Calculated properties

zinc blende CdSe (F-43m), C_Se, site fraction 1/16
functional: DFT (r2SCAN)
lattice constant a: 6.070 Å
mean distance from the doped site to its 4 nearest neighbours: 2.251 Å
change in volume per atom: -3.101 %

ordered Cs0.5Li0.5I (Immm)
functional: DFT-PBEsol
volume: 41 Å³ per atom